Calculated properties

## m-hafnia, Zr substitutional on Hf next to an O self-interstitial, charge -1, spin 1/2, about C1 symmetry, nucleus: O with 3 Hf at 2.05 to 2.10 Å, 4.44 Å from the atom with the most spin
HSE results
remark: this charge is never the stable one
smallest-magnitude principal value of the ¹⁷O hyperfine tensor: -1.95 MHz
¹⁷O principal hyperfine coupling constant (middle by magnitude): -2.10 MHz
¹⁷O A-tensor eigenvalue of largest magnitude: -11.1 MHz
core spin-polarisation contribution to A_iso(¹⁷O): 2.36 MHz

## amorphous In-Ga-Zn oxide (In:Ga:Zn = 1:4:1), Ga atom (with a share of the trapped electrons; neighbours O at 1.96, 1.96 and 1.96 Å; nearest metal In at 2.67 Å; 1.53 Å from the defect) at an O vacancy with one H 2.0 Å away (charge -1; as H on metal; the missing O was bonded to 1 In and 2 Ga; the metals nearest to the vacant site are Ga at 1.5 Å, In at 1.6 Å, Ga at 2.3 Å, Ga at 3.3 Å and Zn at 3.6 Å)
r²SCAN results
remark: not checked against measurements; a learned potential made the glass; metals trap two of the electrons, and in HSE06 such forms are almost never as stable as charge +1; without the cell's charged background, about 0.2 eV higher per unit of positive charge; with the core hole its sign may differ
Ga 1s BE shift (initial state only) vs. mean Ga BE of the defect-free film: 0.70 eV
initial-state gallium 1s core-electron binding energy minus that of the same atom without the defect: -0.01 eV

## the aqueous oxidation of the Ge-Si bond of GeH3-SiH3 (a cluster model of SiGe) by H2O2 with F⁻, 3 further explicit waters, etchant at 1 mol/L, its parts already together, multistep oxidation
ωB97M-V/SMD//B3LYP-D4 results
remark: this method missed its lab check
electronic energy of the product complex relative to the isolated reactants: -450.2 kJ mol⁻¹

## prereactive complex in the gas-phase abstraction reaction of RuCl₂(CO)₃ with SiCl₃ forming RuCl(CO)₃ and SiCl₄, doublet
r2SCAN-D4//ωB97X-D3(BJ) results
remark: not checked against measurements
enthalpy relative to the separated reactants at 298 K: -122.7 kJ mol⁻¹

## the reaction HCOOH* → COOH* + H* on Ru(10-15) precovered with 1.8 acac per nm², 1.69 nm² cell, acac: acetylacetonate
RPBE//rev-vdW-DF2 results
remark: not checked against measurements
energy change of the surface reaction, each species adsorbed on its own: -0.83 eV

## clean RuAl(110) surface with an adsorbed Au_5 cluster, lowest form found, unreacted with the surface
r2SCAN+rVV10 results
remark: this method missed its lab check; the program warned about an electronic state; the slab's magnetism may be an artefact
binding energy per atom relative to isolated adatoms (positive = bound): 0.21 eV
formation energy per atom relative to the bulk metal: -0.07 eV
per-atom atomization energy of the supported cluster, to free atoms and the bare surface: 3.88 eV
fragmentation energy into adsorbed clusters of 3 and 2 atoms: 0.58 eV

## hexagonal cadmium selenide, Re substitutional on Cd
r2SCAN+rVV10 with HSE06 band edges results
remark: spin-orbit coupling matters here, and is left out; less sure for a partly filled d or f shell
E(+2/+1) - E_VBM: 0.71 eV
E_CBM - E(+2/+1): 0.87 eV
E(+1/0) - E_VBM: 1.43 eV
donor ionization energy (+1/0): 0.15 eV

## (0001) surface of β-Si₃N₄ bearing 6.0 NH₂ and 6.0 NH per square nanometer, band of the antisymmetric N-H stretch of hydrogen-bonded NH2 bonded to Si (one mode per cell) at the reacting site after the step Ru(chd)(CO)3 → Ru(chd)(CO)2* + CO (chd = 1,3-cyclohexadiene), 1.5 nm² cell
rev-vdW-DF2 results
remark: not checked against measurements; the product may have lower forms
infrared band strength per cell for out-of-plane polarisation: 32 km/mol

## low-cristobalite SiO₂(101) (single-silanol coverage: 4.9 nm⁻²), band of the O-H stretch of weakly hydrogen-bonded OH bonded to Si (one mode per cell) at the reacting site before the step O-SiMe3* + SiH2Cl2 → O-SiH2Cl* + SiMe3Cl (earlier: SiMe3(NMe2) binds at O-H and loses NMe2 as HNMe2), 1.6 nm² cell
r2SCAN+rVV10 results
remark: such values missed their lab check in r2SCAN+rVV10
harmonic frequency: 3695 cm-1
harmonic vibrational frequency upon H-to-D isotopic substitution: 2691 cm-1

## hafnium carbide (Fm3̄m, no. 225), vacancy-assisted Ag migration, on C's site, paired with a vacancy of C
PBEsol on r2SCAN geometries results
remark: not checked against measurements; activation energies built on it missed their lab check
Em (3D): 3.68 eV
maximum saddle-point energy of the dopant-moving jumps, with the lowest dopant–vacancy pair as zero: 2.25 eV

## cubic SiC (3C, F-43m) with 6.25% of the carbon atoms replaced by selenium (3.0×10²¹ cm⁻³), periodic array of neutral dopants, at the undoped r2SCAN lattice, no spin-orbit coupling
LAK on r2SCAN geometries results
remark: the same calculation in HSE06 missed its lab check
optical effective mass of electrons m*_opt: 0.451 m₀
plasma energy Ep without background dielectric screening: 4.30 eV

## Ge(001)-2x1:H, reaction H* + H* → H2(g) (recombinative desorption) at facing atoms of two dimer rows (Ge-H and Sn-H), 2.56 nm² cell
RPBE//r2SCAN+rVV10 results
remark: r2SCAN+rVV10 missed its lab check on barriers
activation energy barrier (Ea): 1.40 eV
activation energy of the reverse reaction starting from the adsorbed products: 0.35 eV

## polar orthorhombic (Pca21) HfO2 with N on 3.12% of the anion sites and compensating vacancies on 1.56% of the O sites, (001) film at 0% biaxial strain, Hf32O61N2 cell, uniform polarization reversal with the polar and spacer layers swapping roles
r2SCAN+rVV10 results
mean anion displacement between the two polarization states, relative to the cations: 0.554 Å
effective charge per anion over the polarisation reversal path: -1.98 e

## amorphous InGaZnO₄ with a surface OH density of 6.9 nm⁻², band of the scissor of SiH2 bonded to two O (one mode per cell) at the reacting site after the step O-SiH2(NHtBu)* + H2O → O-SiH2(OH)* + tBuNH2 (earlier: SiH2(NHtBu)2 binds at O-H and loses NHtBu as tBuNH2), 1.2 nm² cell
GGA-PBEsol results
remark: not checked against measurements; one small patch, and a learned potential made the glass; the product may have lower forms
infrared band strength per cell for out-of-plane polarisation: 6.5 km/mol

## ditantalum nitride (P3̄m1, no. 164), free-standing 0.58 nm diameter [2-1-10] nanowire, 6 atoms per repeat, as Ta4N2, 300 K, current along the wire
RPBE on rescaled r2SCAN geometries results
remark: not checked against measurements
ballistic conductance at -0.2 eV relative to the Fermi level: 3.65 G₀
ballistic conductance at -0.1 eV relative to the Fermi level: 3.99 G₀
ballistic conductance at +0.1 eV relative to the Fermi level: 5.49 G₀
ballistic conductance at +0.2 eV relative to the Fermi level: 6.51 G₀

## tetragonal phase of HfO₂ (space group P42/nmc) with N and H substituted on 3.12% and 3.12% of the anion sites, respectively, stress-free, Hf32O60N2H2 cell
GGA-PBEsol results
remark: not checked against measurements
smallest of the three pseudocubic lattice parameters: 5.044 Å
length of the middle pseudocubic axis: 5.045 Å
largest of the three pseudocubic cell lengths: 5.157 Å

## zinc-blende Ge₀.₅Si₀.₅, N at an interstitial site, ordered model, charge +1
GGA-PBEsol results
remark: rough, as its electronic state depends on the k-points; rough, as an atom is too loosely held to be harmonic; the force constants are rough
on-site spring constant k_min of nitrogen in the most compliant direction: 2.1 eV/Å²
N self-force constant in the principal direction of intermediate stiffness: 19.7 eV/Å²
on-site force constant of N along the stiffest direction: 31.8 eV/Å²

## reaction MoCp2Cl2* + H* → MoCpCl2* + CpH* on Mo(110)
optB88-vdW//rev-vdW-DF2 results
remark: this method puts whole depositions too far uphill
energy change of the surface reaction, each species adsorbed on its own: -2.25 eV

## amorphous HfO2 on monolayer WSe2, O atom (bonded to 4 Hf at 2.07 to 2.44 Å; 5.1 Å from the defect's centre; 3.0 Å into the amorphous HfO2 from the interface) at an O vacancy (charge 0; 6.4 Å into the amorphous HfO2 from the interface) in a stack
PBEsol ΔSCF on HSE06+D3(BJ) geometries results
remark: atoms' shifts narrowly missed their lab check; one small model of the interface
O 1s core-level shift with respect to the mean binding energy in the interior of a-HfO₂ without the defect: -0.18 eV
O 1s core-level shift in the initial-state approximation, relative to the average for atoms inside the amorphous HfO₂ in the absence of the defect: -0.15 eV
screening contribution to the O 1s binding-energy shift with respect to the average inside the a-HfO₂ without the defect: -0.03 eV

## CHCHCCHCH* → CHCHCCHC* + H* on Ir(100)
rev-vdW-DF2 results
remark: this method missed its lab check
Ea from the adsorbed reactant: 1.20 eV

## Al(CH₃)Cl₂ on Al-terminated D0₂₃-ZrAl₃(110)
detailed balance with unit sticking on rev-vdW-DF2 results
remark: this method missed its lab check on binding energies
log10 k_des (s⁻¹) at 200 °C: -2.8
log10 k_des (s⁻¹) at 300 °C: 0.6
log10 k_des (s⁻¹) at 400 °C: 3.0

## cobalt aluminide (Pm3̄m, no. 221), P interstitial migration, under 1 bar of P2, as if the solution stayed dilute and no compound formed
r2SCAN+rVV10 + harmonic transition-state theory on rescaled r2SCAN geometries and vibrations results
remark: not checked against measurements; run without spin, though r2SCAN would give the crystal moments; the small cell strains the interstitial, raising its energy; the small cell strains the saddle, raising its energy
common logarithm of the permeability coefficient in atoms per metre per second at 100 °C: -56.5
common logarithm of the permeability coefficient in atoms per metre per second at 400 °C: -23.5
common logarithm of the permeability coefficient in atoms per metre per second at 800 °C: -8.2

## the aqueous equilibrium [Ge(C2H3O2)(OH)5]²⁻ + C2H4O2 ⇌ [Ge(C2H3O2)2(OH)4]²⁻ + H2O, ligand, in any protonation state: acetate
r2SCAN-D4/SMD//B3LYP-D4 with 12 explicit outer waters results
remark: not checked against measurements, and ωB97M-V/SMD's mean absolute error on binding constants is 2.5 log units
log10(Keq) at T = 25 °C: 1.3

## a-InZnO (In:Zn = 1:1), O atom (bonded to 1 In and 3 Zn; to 2 In and 2 Zn without the defect; 1.99 Å from the defect) at an O vacancy holding one H (charge -1; as H on metal; the missing O was bonded to 1 In and 2 Zn; nearest metals Zn at 1.7 Å, Zn at 1.9 Å, In at 2.1 Å, Zn at 3.3 Å and Zn at 3.5 Å)
r²SCAN results
remark: such values missed their lab check; a learned potential made the glass; it may ionize in a larger cell; metals trap two of the electrons, and in HSE06 such forms are almost never as stable as charge +1
C_Q (e²qQ/h) of ¹⁷O: 3.74 MHz
EFG tensor asymmetry: 0.78

## O-site F in amorphous Ga-Zn mixed oxide ([Ga]:[Zn] = 1:2), at an O site originally bonded to Ga at 1.92 Å, Zn at 1.96 Å, Zn at 1.99 Å, Zn at 2.09 Å
r²SCAN results
remark: a learned potential made the glass; not checked against measurements; one site in one model; includes a lasting rearrangement of the glass
Fermi level, counted upwards from the conduction band minimum, at which the ion takes two electrons and parts into a neutral O vacancy and a distant ion (charge +1): 0.12 eV

## gaseous WHEt5, name: pentaethylhydridotungsten
ωB97X-D3(BJ) results
Hirshfeld charge of the tungsten atom: 0.51 e
net Hirshfeld charge on the single-atom hydrogen ligand of the central tungsten: -0.05 e
least positive Hirshfeld charge on one ethyl ligand: -0.12 e
most positive Hirshfeld charge on one ethyl ligand: -0.03 e

## h-BN (P63/mmc), C on N's site next to a vacancy of N, at the measured lattice, charge +1, spin 1/2, about Cs symmetry, nucleus: C with 3 B at 1.51 to 1.54 Å, part of the defect and with the most spin
HSE results
A(¹³C) principal value (smallest in magnitude): -20.4 MHz
¹³C hyperfine tensor eigenvalue with the second-largest absolute value: -20.7 MHz
¹³C hyperfine principal value Azz (largest in magnitude): 140 MHz
part of the ¹³C hyperfine constant a_iso due to core-electron spin polarization: -60.0 MHz

## gas-phase dissociative ionization e⁻ + MnCp(CO)(NCMe) → MnCp(CO) + MeCN⁺ + 2 e⁻, NCMe: acetonitrile
PBE0-D3(BJ)//ωB97X-D3(BJ) results
remark: not checked against measurements; a ground state's spin is unsure
reaction threshold energy from thermochemistry at 0 K: 12.34 eV

## a-InZnO (In:Zn = 1:2), O atom (bonded to 1 In and 3 Zn at 1.97 to 2.37 Å), defect-free, quenched sample 3
r²SCAN results
remark: such values missed their lab check; a learned potential made the glass
C_Q (e²qQ/h) of ¹⁷O: 2.53 MHz
EFG tensor asymmetry: 0.18

## interstitial H in amorphous In-Al-Zn oxide (In:Al:Zn = 3:1:2)
HSE06 (relaxed in HSE06) results
remark: a learned potential made the glass; not checked against measurements; the RPA puts such levels lower in energy
SD over samples of ε(+1/-1) (most stable site for each charge, hydride only at q = -1): 0.07 eV

## nickel monosilicide (Pnma, no. 62), Ga-O pair (Ga on Si's site and O off-centre on a vacant Ni site), MnP type structure, 96-site supercell
r²SCAN results
remark: not checked against measurements; may include binding to the vacancy beside O
binding energy Eb in the most energetically favorable arrangement identified (positive values indicate attraction): 0.185 eV

## rutile SnO2 (P42/mnm), Cr on Sn's site, charge -1, spin 3/2, about D2h symmetry, nucleus: O with 1 Cr at 2.02 Å and 2 Sn at 2.03 to 2.04 Å, 2.02 Å from the atom with the most spin, mean of 4 alike
PBEsol on HSE06 geometries results
remark: not a gapped ground state in this method
isotropic hyperfine interaction with the oxygen-17 nucleus: 0.34 MHz
electron–nuclear dipolar coupling constant T for ¹⁷O (A∥ = A_iso + 2T): -1.30 MHz
oxygen-17 quadrupole coupling constant (QCC): 5.97 MHz
site spin magnetisation (Voronoi-cell integration): 0.018 electrons